DFT results

Calculations on the oxidative addition reaction Ru(CH₂CHCHCH₂)(CO)₂ + SiH₄ → RuH(CH₂CHCHCH₂)(SiH₃)(CO)₂ in the gas phase with PBE0-D3(BJ)//ωB97X-D3(BJ) (remark: the same calculation in ωB97M-V missed its lab check on activation energies; a far lower saddle may exist) yield a H(TS) − ΣH(isolated starting reactants) at 298 K for step 2 of 2 on the singlet path of -83.8 kJ mol⁻¹.

With DFT (LDA), we obtain for polar o-Hf₀.₅Zr₀.₅O₂ with 12.5% of the cations replaced by Nd and 3.12% of the O sites left vacant as compensation (stress-free, one quasi-random Hf14Zr14Nd4O62 cell, single domain, axis 1 the long one and 3 along the polarization as counted from fluorite) (remark: not checked against measurements) a piezoelectric coefficient e33 of -1.19 C/m2, a piezoelectric coefficient e31 of -0.12 C/m2, a piezoelectric coefficient e32 of -1.12 C/m2, a piezoelectric coefficient e15 of 0.23 C/m2 and a piezoelectric coefficient e24 of 0.86 C/m2.

With HSE06-D3(BJ)//r²SCAN+rVV10, we obtain for the etch step (*N)3SiF + HCl(g) → (*N)2SiClF + *NH (HCl breaking the Si-N back bond) on a-Si₃N₄ (4.3 F nm⁻², 4.3 NH nm⁻²) (at the Si that starts bonded to F at 1.58, N at 1.73, N at 1.77 and N at 1.80 Å, whose 1.77 Å bond breaks, 1.16 nm² cell) (remark: one patch of a glass that a learned potential made; one site of one small amorphous model; the saddle covers only a later part of the step; the surface is metastable, as it has a lower form) a calculated HOMO–LUMO gap of the thin slab at the transition state, including surface states of 4.64 eV.

Calculations on Mn_Al in NiAl in Pm-3m with DFT-r2SCAN yield a net Bader charge of manganese of 0.60 e, a magnetic moment on the Mn atom of 3.66 Bohr magnetons, a trace of the relaxation volume tensor of 1.1 Å^3, a nearest Mn–Ni separation of 2.51 Å and a nearest Mn–Al separation of 2.84 Å.